Computed values

- pair of bare Ru(0001) and, as its reference, amorphous SiO$_{2}$ with 4.1 OH/nm², initial uptake of bis(cyclopentadienyl)dihydridomolybdenum with no inhibitor, precursor partial pressure 10 Pa: transition-state theory on r2SCAN+rVV10 (no better than guessing on published processes) (remark: this method missed its lab check on sticking probabilities; first steps on ideal surfaces, not a film's selectivity; one patch of a glass that a learned potential made; the limits are for a further step that takes 1 s or no time; the slab has a lower form; this approach missed its lab check on selectivity; uptake on Ru(0001) may be too high; uptake on SiO2 may be too high) lower limit of log10 r$_{uptake}$(Ru(0001)) − log10 r$_{uptake}$(SiO$_{2}$) at 150 °C 0.0, lower limit of log10 r$_{uptake}$(Ru(0001)) − log10 r$_{uptake}$(SiO$_{2}$) at 250 °C 4.7, upper limit of the log10 uptake-rate ratio Ru(0001)/SiO$_{2}$ at 150 °C 7.5, upper limit of the log10 uptake-rate ratio Ru(0001)/SiO$_{2}$ at 250 °C 6.9